First-principles data

crystal, space group, system, theory, remark, result
C_i near the nitrided SiO2/4H-SiC(11-20) interface, -, "0.9 Å into the 4H-SiC from interface 2, bonded to 1 O at charge +2, bonded to 1 N + 3 Si at charge -2", HSE06 hybrid DFT, one site in one model; this method missed its lab check, 0/-1 CTL referenced to the VBM of amorphous SiO2 5.44 eV; CTL (0/-1) depth below the a-SiO2 CBM 2.04 eV
gaseous Cu(acac)(CNMe), -, name: (acetylacetonato)(methyl isocyanide)copper, G0W0@ωB97X-D3(BJ)//ωB97X-D3(BJ), not checked against measurements, "BE of occupied level 1 (levels counted from the highest, degeneracies grouped) 7.5 eV; BE of occupied level 2 (levels counted from the highest, degeneracies grouped) 7.8 eV; BE of occupied level 3 (levels counted from the highest, degeneracies grouped) 8.2 eV; BE of occupied level 4 (levels counted from the highest, degeneracies grouped) 8.8 eV; BE of occupied level 5 (levels counted from the highest, degeneracies grouped) 9.0 eV; BE of occupied level 6 (levels counted from the highest, degeneracies grouped) 9.8 eV"
single Al adatom on α-cristobalite SiO2(101) with 2.4 OSiMe3 and 2.4 OH per nm², -, unreacted with the surface, HSE06+D3(BJ)//r2SCAN+rVV10, the same calculation in r2SCAN+rVV10 missed its lab check; may include a change of the surface itself; an atom lies within the surface, energy required to remove the adatom from the surface to vacuum as a free atom 0.97 eV
GaAl3P4, P-43m, "interstitial boron atom, an ordered alloy, with the pure elements as reservoirs", rev-vdW-DF2 with HSE06 band edges, a lower state may be missing; not checked against measurements, formation energy (E_F = E_g/2) 3.62 eV; lowest-formation-energy charge state at midgap 1 e
"pyridine adsorbed on bare tetragonal SrTiO3(001), SrO-ended", -, "coverage 0.83 per nm², intact", r2SCAN+rVV10, the real surface's reconstruction is left out, shortest adsorbate–surface N–Sr distance 2.78 angstrom
zinc-blende InP, F-43m, "Mg on In's site next to a vacancy of P, charge 0, atom: In with 3 P at 2.60 to 2.66 Å and 1 In at 3.23 Å, 2.1 Å from the defect", r2SCAN meta-GGA, the vacancy's electrons may be shared out unevenly, ground-state Bader charge of In 0.53 e; shift in the QTAIM atomic charge of In from its value in the defect-free crystal -0.29 e
a parallel bilayer of MoSi2N4 in AbBcBbA BcCaCcB stacking, -, "at -2% biaxial strain, sites lettered from the bottom, anions in capitals", HSE06-D3(BJ) on r2SCAN+rVV10 geometries, not checked against measurements, "Δφ (electrostatic potential in vacuum, above minus below) 99.3 mV"
alpha-Al2O3, -, "defect pair of zinc replacing aluminum and fluorine replacing oxygen, charge +1, spin 1/2, about C1 symmetry, nucleus: Al with 6 O at 1.85 to 1.95 Å, 1.95 Å from the atom with the most spin", HSE06 hybrid DFT, the isotropic part lacks core polarization, ²⁷Al principal hyperfine constant A_ii (smallest in magnitude) -12.7 MHz; intermediate-magnitude principal value of the ²⁷Al hyperfine tensor -15.5 MHz; principal ²⁷Al hyperfine coupling of largest magnitude -15.7 MHz